Calculated properties

Compound	Space group	Method	Result
ordered Ta0.5Nb0.5N	P-6	MACE-MPA-0 (machine-learned potential)	shear modulus (VRH average) 101.9 GPa; Young's modulus (Voigt–Reuss–Hill average) 278.6 GPa; c11 475.2 GPa; c12 301.2 GPa; c13 255.6 GPa; c33 578.9 GPa
Al4TeSe2S	P3m1	PBE+D3(BJ)	calculated Eg (direct) 1.345 eV